First-principles data

* clean Ru(0001) surface, reaction [C3H5O]* + Ru(tmm)(CO)3 → [C3H5O]Ru(tmm)(CO)2* + CO (Ru(tmm)(CO)3 = tricarbonyl(trimethylenemethane)ruthenium) at a full inhibitor layer of acetone (bound by acetone → C3H5O* + ½ H2; 4.4 per nm²), 1.57 nm² periodic slab, gas held at 10 Pa: transition-state theory on optB88-vdW//r2SCAN+rVV10 (remark: not checked against measurements; from a constrained structure, not a true saddle; the final products' energy is unknown; with estimated vibrations) log10 of the net turnover frequency in s⁻¹ at 150 °C, neglecting competing reactions -17.9, log10 of the net turnover frequency in s⁻¹ at 250 °C, neglecting competing reactions -14.7, log10 of the net turnover frequency in s⁻¹ at 350 °C, neglecting competing reactions -12.5
* a-HfO2 with an OH site density of 6.7 sites/nm², reaction O-H* + HfCp(NMe2)3 → O-Hf(C5H5)(NMe2)2* + HNMe2 (HfCp(NMe2)3 = (cyclopentadienyl)tris(dimethylamido)hafnium) at a full inhibitor layer of octylphosphonic acid (bound by OctPO3H2 + OH* → PC8H17O3* + H* + H2O; 5.0 per nm²), 1.19 nm² periodic slab, gas held at 10 Pa: transition-state theory on rev-vdW-DF2//r2SCAN+rVV10 (remark: not checked against measurements; a structure isn't fully relaxed; from a constrained structure, not a true saddle; one patch of a glass that a learned potential made; the final products' energy is unknown; the reference layer relaxed to a lower form; with estimated vibrations) log10 of the net turnover frequency in s⁻¹ at 150 °C, neglecting competing reactions -221.0, log10 of the net turnover frequency in s⁻¹ at 250 °C, neglecting competing reactions -180.2, log10 of the net turnover frequency in s⁻¹ at 350 °C, neglecting competing reactions -152.4
* clean Cu(111) surface, reaction Ru(dmpd)2 → Ru(dmpd)* + dmpd* (Ru(dmpd)2 = bis(2,4-dimethylpentadienyl)ruthenium), 1.48 nm² periodic slab, gas held at 10 Pa: transition-state theory on optB88-vdW//r2SCAN+rVV10 (remark: r2SCAN+rVV10 missed its lab check on sticking probabilities; crowded by its periodic images; from a constrained structure, not a true saddle; the product can fall back, so it assumes a further step that takes 1 s; with estimated vibrations) log10 of the net turnover frequency in s⁻¹ at 150 °C, neglecting competing reactions -9.1, log10 of the net turnover frequency in s⁻¹ at 250 °C, neglecting competing reactions -7.5, log10 of the net turnover frequency in s⁻¹ at 350 °C, neglecting competing reactions -6.8, log10 of the net turnover frequency in s⁻¹ at 450 °C, neglecting competing reactions -7.6
* clean CoSi2(111) whose top three atomic planes are Si, Co and Si, in that order, reaction [C6H6N]* + MoCl5 → Cl* + [C6H6N]MoCl4 at a full inhibitor layer of aniline (bound by aniline → C6H6N* + H*; 3.6 per nm²), 1.10 nm² periodic slab, gas held at 10 Pa: transition-state theory on rev-vdW-DF2//r2SCAN+rVV10 (remark: not checked against measurements; an unconfirmed saddle; the adsorbed precursor is ionized, so this holds only at about one per cell; with estimated vibrations) log10 of the net turnover frequency in s⁻¹ at 250 °C, neglecting competing reactions -10.8, log10 of the net turnover frequency in s⁻¹ at 400 °C, neglecting competing reactions -8.8, log10 of the net turnover frequency in s⁻¹ at 550 °C, neglecting competing reactions -7.5
* clean (100) surface of TiN, reaction MoCl5 → MoCl4* + Cl* at a full inhibitor layer of phenylphosphonic acid (bound by PhPO3H2 → PC6H6O3* + ½ H2; 4.5 per nm²), less one molecule per cell,, 1.78 nm² periodic slab, gas held at 10 Pa: transition-state theory on rev-vdW-DF2//r2SCAN+rVV10 (remark: not checked against measurements; a product has no bond to the surface, and might desorb; each molecule is taken to wait as the bound ion; from a constrained structure, not a true saddle; the adsorbed precursor is ionized, so this holds only at about one per cell; the product can fall back, so it assumes a further step that takes 1 s; the top may be a constrained point on the way into the layer; with estimated vibrations) log10 of the net turnover frequency in s⁻¹ at 250 °C, neglecting competing reactions -0.2, log10 of the net turnover frequency in s⁻¹ at 400 °C, neglecting competing reactions -2.1, log10 of the net turnover frequency in s⁻¹ at 550 °C, neglecting competing reactions -4.4
* clean W(110) surface, reaction HfCl4 → HfCl3* + Cl* at a full inhibitor layer of imidazole (bound by imidazole → C3H3N2* + ½ H2; 6.1 per nm²), less one molecule per cell,, 1.48 nm² periodic slab, gas held at 10 Pa: transition-state theory on optB88-vdW//r2SCAN+rVV10 (remark: not checked against measurements; an unconfirmed saddle; the inhibitors move aside, over an unknown barrier; the product can fall back, so it assumes a further step that takes 1 s; with estimated vibrations) log10 of the net turnover frequency in s⁻¹ at 150 °C, neglecting competing reactions -0.6, log10 of the net turnover frequency in s⁻¹ at 250 °C, neglecting competing reactions -2.7, log10 of the net turnover frequency in s⁻¹ at 350 °C, neglecting competing reactions -4.5
* β-Si3N4(0001) with 6.0 Cl and 6.0 NH per nm², reaction Cl* + HfCp(NMe2)3 → NMe2* + Hf(C5H5)Cl(NMe2)2 (HfCp(NMe2)3 = (cyclopentadienyl)tris(dimethylamido)hafnium), 1.50 nm² cell, gas at 10 Pa: transition-state theory on rev-vdW-DF2//r2SCAN+rVV10 (remark: this method missed its lab check on sticking probabilities) log10 of the net turnover frequency in s⁻¹ at 150 °C, neglecting competing reactions -33.7, log10 of the net turnover frequency in s⁻¹ at 250 °C, neglecting competing reactions -28.5, log10 of the net turnover frequency in s⁻¹ at 350 °C, neglecting competing reactions -24.9, log10 of the net turnover frequency in s⁻¹ at 450 °C, neglecting competing reactions -22.3
* bare a-Al2O3, reaction Ru(tmm)(CO)3 → Ru(tmm)(CO)2* + CO (Ru(tmm)(CO)3 = tricarbonyl(trimethylenemethane)ruthenium) at a full inhibitor layer of (dimethylamino)trimethylsilane (bound by SiMe3(NMe2) → SiC4H12N* + CH3*; 0.9 per nm²), 1.11 nm² periodic slab, gas held at 10 Pa: transition-state theory on rev-vdW-DF2//r2SCAN+rVV10 (remark: not checked against measurements; an unconfirmed saddle; one patch of a glass that a learned potential made; the separated products may be too high; with estimated vibrations) log10 of the net turnover frequency in s⁻¹ at 150 °C, neglecting competing reactions -11.3, log10 of the net turnover frequency in s⁻¹ at 250 °C, neglecting competing reactions -9.3, log10 of the net turnover frequency in s⁻¹ at 350 °C, neglecting competing reactions -7.9
* Si0.5Ge0.5(100) with OH on each dimer's Si and H on its Ge, on alternate sides of the row, reaction MoCl5 → MoCl4* + Cl* (opening one of the surface's Si-Ge bonds), 1.22 nm² periodic slab, gas held at 10 Pa: transition-state theory on rev-vdW-DF2//r2SCAN+rVV10 (remark: this method missed its lab check on sticking probabilities; one random arrangement of the alloy; the product can fall back, so it assumes a further step that takes 1 s; with estimated vibrations) log10 of the net turnover frequency in s⁻¹ at 150 °C, neglecting competing reactions 0.0, log10 of the net turnover frequency in s⁻¹ at 250 °C, neglecting competing reactions 1.9, log10 of the net turnover frequency in s⁻¹ at 350 °C, neglecting competing reactions 0.7, log10 of the net turnover frequency in s⁻¹ at 450 °C, neglecting competing reactions -1.4
* amorphous Ta2O5 with 4.7 OH·nm⁻² following the surface reaction O-H* + Ru(cymene)(chd) → O-Ru(cymene)(chd·H)*, reaction Ru(cymene)(chd·H)* + H2 → RuH(cymene)(chd·H)* + H* (with that H on an atom that held the fragment), 1.27 nm² periodic slab, gas held at 10 Pa: transition-state theory on HSE06-D3(BJ)//r2SCAN+rVV10 (remark: not checked against measurements; a by-product's leaving isn't counted; a lower path may exist; a product has no bond to the surface, and might desorb; one patch of a glass that a learned potential made; other bonds change too; the product can fall back, so it assumes a further step that takes 1 s; the slab has a lower form; with estimated vibrations) log10 of the net turnover frequency in s⁻¹ at 150 °C, neglecting competing reactions -7.9, log10 of the net turnover frequency in s⁻¹ at 250 °C, neglecting competing reactions -6.1, log10 of the net turnover frequency in s⁻¹ at 350 °C, neglecting competing reactions -6.6, log10 of the net turnover frequency in s⁻¹ at 450 °C, neglecting competing reactions -7.2
* methylated amorphous SiO2 with 2.8 Si-CH3/nm² and 1.4 OH/nm² (model of SiOCH), reaction O-H* + Ni(dmap)2 → O-Ni(dmap)* + Hdmap (Ni(dmap)2 = bis(1-dimethylamino-2-propoxo)nickel), 1.45 nm² periodic slab, gas held at 10 Pa: transition-state theory on r2SCAN+rVV10 (remark: this method missed its lab check on sticking probabilities; a lower path may exist; a spin crossing wasn't calculated; one patch of a glass that a learned potential made; the slab may have a lower form) log10 of the net turnover frequency in s⁻¹ at 150 °C, neglecting competing reactions 3.0, log10 of the net turnover frequency in s⁻¹ at 250 °C, neglecting competing reactions 3.6, log10 of the net turnover frequency in s⁻¹ at 350 °C, neglecting competing reactions 3.8, log10 of the net turnover frequency in s⁻¹ at 450 °C, neglecting competing reactions 3.9
* bare cubic-phase TaN(100) with a distortion, reaction Mo(cht)(CO)3 → C10H7MoO3* + H* (by C-H scission, on the surface's metal atoms; Mo(cht)(CO)3 = tricarbonyl(cycloheptatriene)molybdenum), 1.54 nm² periodic slab, gas held at 10 Pa: transition-state theory on optB88-vdW//r2SCAN+rVV10 (remark: r2SCAN+rVV10 missed its lab check on sticking probabilities; a structure isn't fully relaxed; assumes that the H is carried off; its electronic state is in doubt; the adsorbed molecule has a nearly broken bond; the ideal slab's distortion is peculiar to this cell) log10 of the net turnover frequency in s⁻¹ at 150 °C, neglecting competing reactions 3.1, log10 of the net turnover frequency in s⁻¹ at 250 °C, neglecting competing reactions 4.1, log10 of the net turnover frequency in s⁻¹ at 350 °C, neglecting competing reactions 4.1, log10 of the net turnover frequency in s⁻¹ at 450 °C, neglecting competing reactions 4.1
* hydroxylated m-ZrO2(-111) with 4.5 × 10¹⁴ bridging OH/cm², reaction Ru(acac)3 → RuC15H21O6* (in which its C bonds to the surface's O; Ru(acac)3 = tris(acetylacetonato)ruthenium), 1.33 nm² periodic slab, gas held at 10 Pa: transition-state theory on HSE06-D3(BJ)//r2SCAN+rVV10 (remark: r2SCAN+rVV10 missed its lab check on sticking probabilities; a lower, reacted state exists; crowded by its periodic images; the product can fall back, so it assumes a further step that takes 1 s) log10 of the net turnover frequency in s⁻¹ at 150 °C, neglecting competing reactions 2.3, log10 of the net turnover frequency in s⁻¹ at 250 °C, neglecting competing reactions -0.1, log10 of the net turnover frequency in s⁻¹ at 350 °C, neglecting competing reactions -3.0, log10 of the net turnover frequency in s⁻¹ at 450 °C, neglecting competing reactions -5.1
* model native oxide of W: a-WO3, 4.1 OH nm⁻², reaction C5H13O3Si* + H* → C5H14O3Si at a full inhibitor layer of trimethoxy(propyl)silane (bound by Si(nPr)(OMe)3 + H* → SiC5H13O2* + CH4O; 2.0 per nm²), 1.46 nm² surface unit cell: transition-state theory on optB88-vdW//r2SCAN+rVV10 (remark: r2SCAN+rVV10 missed its lab check on layers' densities and losses; one patch of a glass that a learned potential made; other bonds change too; the reference surface relaxed to a lower form) log10 of the net turnover frequency in s⁻¹ at 150 °C, neglecting competing reactions -10.2, log10 of the net turnover frequency in s⁻¹ at 250 °C, neglecting competing reactions -4.6, log10 of the net turnover frequency in s⁻¹ at 350 °C, neglecting competing reactions -1.5, log10 of the net turnover frequency in s⁻¹ at 450 °C, neglecting competing reactions 0.5
* clean Rh(111) surface, reaction MoO2Cl2 → MoO2Cl* + Cl* at a full inhibitor layer of (dimethylamino)trimethylsilane (bound by SiMe3(NMe2) → SiC5H14N* + ½ H2; 2.0 per nm²), 0.99 nm² periodic slab, gas held at 10 Pa: transition-state theory on optB88-vdW//r2SCAN+rVV10 (remark: not checked against measurements; its electronic state is in doubt; r2SCAN+rVV10's magnetism here may be an artefact; the product can fall back, so it assumes a further step that takes 1 s; with estimated vibrations) log10 of the net turnover frequency in s⁻¹ at 250 °C, neglecting competing reactions 3.4, log10 of the net turnover frequency in s⁻¹ at 400 °C, neglecting competing reactions 2.9, log10 of the net turnover frequency in s⁻¹ at 550 °C, neglecting competing reactions 0.1
* bare Co(0001), reaction [C3H9O3Si]* + MoCl5 → Cl* + [C3H9O3Si]MoCl4* at a full inhibitor layer of trimethoxy(propyl)silane (bound by Si(nPr)(OMe)3 → SiC6H15O3* + ½ H2; 1.4 per nm²), less one molecule per cell,, 1.47 nm² cell, gas at 10 Pa: transition-state theory on r2SCAN+rVV10 (remark: not checked against measurements; a higher saddle may lie on the way; an upper limit; its electronic state is in doubt; other bonds change too; with estimated vibrations) log10 of the net turnover frequency in s⁻¹ at 250 °C, neglecting competing reactions 4.1, log10 of the net turnover frequency in s⁻¹ at 400 °C, neglecting competing reactions 4.1, log10 of the net turnover frequency in s⁻¹ at 550 °C, neglecting competing reactions 4.0
* Si(100)-(2×1):H with one H per dimer atom, reaction C4H10O3P* + H2O → BuPO3H2 + OH* at a full inhibitor layer of butylphosphonic acid (bound by BuPO3H2 + H* → PC4H10O3* + H2; 5.1 per nm²), 1.18 nm² periodic slab, gas held at 10 Pa: transition-state theory on optB88-vdW//r2SCAN+rVV10 (remark: r2SCAN+rVV10 missed its lab check on layers' densities and losses) log10 of the net turnover frequency in s⁻¹ at 150 °C, neglecting competing reactions -6.5, log10 of the net turnover frequency in s⁻¹ at 250 °C, neglecting competing reactions -5.2, log10 of the net turnover frequency in s⁻¹ at 350 °C, neglecting competing reactions -4.3, log10 of the net turnover frequency in s⁻¹ at 450 °C, neglecting competing reactions -3.7
* Ru(0001) surface covered by disordered RuO2 with 3.8 OH/nm² (Ru native-oxide model), reaction MoCl5 → MoCl4* + Cl* at a full inhibitor layer of 3-hexyne (bound by hexyne → C6H10*; 0.6 per nm²), 1.57 nm² periodic slab, gas held at 10 Pa: transition-state theory on r2SCAN+rVV10 (remark: not checked against measurements; from a constrained structure, not a true saddle; its electronic state is in doubt; one patch of a glass that a learned potential made; the product can fall back, so it assumes a further step that takes 1 s; with estimated vibrations) log10 of the net turnover frequency in s⁻¹ at 250 °C, neglecting competing reactions -1.9, log10 of the net turnover frequency in s⁻¹ at 400 °C, neglecting competing reactions -1.4, log10 of the net turnover frequency in s⁻¹ at 550 °C, neglecting competing reactions -2.6
* clean Mo(110) surface, reaction Ta(NtBu)(NMe2)3 → Ta(NtBu)(NMe2)2* + NMe2* (Ta(NtBu)(NMe2)3 = (tert-butylimido)tris(dimethylamido)tantalum) at a full inhibitor layer of butanethiol (bound by BuSH → C4H9S* + ½ H2; 5.9 per nm²), less one molecule per cell,, 1.54 nm² periodic slab, gas held at 10 Pa: transition-state theory on rev-vdW-DF2//r2SCAN+rVV10 (remark: not checked against measurements; from a constrained structure, not a true saddle; its electronic state is in doubt; the final products' energy is unknown; the inhibitors move aside, over an unknown barrier; with estimated vibrations) log10 of the net turnover frequency in s⁻¹ at 150 °C, neglecting competing reactions -72.7, log10 of the net turnover frequency in s⁻¹ at 250 °C, neglecting competing reactions -60.0, log10 of the net turnover frequency in s⁻¹ at 350 °C, neglecting competing reactions -51.4
* amorphous MoO3 with an OH density of 4.1 nm⁻², as a model of native Mo oxide, reaction [C2H5O]* + HfCl4 → Cl* + [C2H5O]HfCl3 at a full inhibitor layer of ethanol (bound by EtOH + OH* → C2H5O* + H2O; 3.4 per nm²), 1.46 nm² periodic slab, gas held at 10 Pa: transition-state theory on rev-vdW-DF2//r2SCAN+rVV10 (remark: not checked against measurements; from a constrained structure, not a true saddle; one patch of a glass that a learned potential made; with estimated vibrations) log10 of the net turnover frequency in s⁻¹ at 150 °C, neglecting competing reactions 0.7, log10 of the net turnover frequency in s⁻¹ at 250 °C, neglecting competing reactions 2.8, log10 of the net turnover frequency in s⁻¹ at 350 °C, neglecting competing reactions 2.5
* bare C54-TiSi2(001), reaction C4H10O3P* + H2O → BuPO3H2 + OH* at a full inhibitor layer of butylphosphonic acid (bound by BuPO3H2 → PC4H10O3* + H*; 3.8 per nm²), 1.57 nm² cell, gas at 10 Pa: transition-state theory on optB88-vdW//r2SCAN+rVV10 (remark: r2SCAN+rVV10 missed its lab check on layers' densities and losses; includes a rearrangement of the surface; the loss may only thin the layer; the saddle may be that of another motion; the slab has a lower form) log10 of the net turnover frequency in s⁻¹ at 150 °C, neglecting competing reactions -26.6, log10 of the net turnover frequency in s⁻¹ at 250 °C, neglecting competing reactions -19.8, log10 of the net turnover frequency in s⁻¹ at 350 °C, neglecting competing reactions -15.2, log10 of the net turnover frequency in s⁻¹ at 450 °C, neglecting competing reactions -11.9
* clean Pt(111) surface, reaction Ru(EtCp)(dmpd) → Ru(EtCp)* + dmpd* (Ru(EtCp)(dmpd) = (2,4-dimethylpentadienyl)(ethylcyclopentadienyl)ruthenium), 1.07 nm² periodic slab, gas held at 10 Pa: transition-state theory on rev-vdW-DF2//r2SCAN+rVV10 (remark: this method missed its lab check on sticking probabilities; a higher saddle may lie on the way; crowded by its periodic images; its electronic state is in doubt; the adsorbed molecule has a nearly broken bond; the saddle may be that of another motion; with estimated vibrations) log10 of the net turnover frequency in s⁻¹ at 150 °C, neglecting competing reactions -1.9, log10 of the net turnover frequency in s⁻¹ at 250 °C, neglecting competing reactions 1.1, log10 of the net turnover frequency in s⁻¹ at 350 °C, neglecting competing reactions 2.5, log10 of the net turnover frequency in s⁻¹ at 450 °C, neglecting competing reactions 2.4